Simulation summary

## HfTa2V6 (Imma, #74)
DFT (PBE) results
rigidity modulus: 26 GPa
Young's modulus (Y): 75 GPa

## AsCoMnO6 (P42nm, #102)
DFT (PBE) results
theoretical density: 5.65 g/cm³
energy relative to competing phases: 2 meV per atom
energy of cohesion: 4.66 eV/atom

## beta-Fe2O5P
DFT (PBE) results
enthalpy of formation: -1.65 eV/atom

## NaO4Sc2Ti2 (P-3m1, #164)
r2SCAN meta-GGA results
remark: the magnetic order is undecided
net spin moment: 0.05 μB per atom